Y5O4F7 [C2]
functional: DFT (r2SCAN)
mean electron mass: 2.20 electron masses

YTeF [P4/nmm]
functional: DFT (r2SCAN)
mean electron mass: 0.35 electron masses